compound	space group	system	method	valence band maximum below the vacuum level [eV]
As$_{4}$Ga$_{5}$Sb(11$\bar{2}$0)	R3m, #160	film thickness 8.1 Å	WC	4.8
γ-F$_{2}$Sn(001)	P4$_{1}$2$_{1}$2, #92	film thickness 6.1 Å	LDA	5.9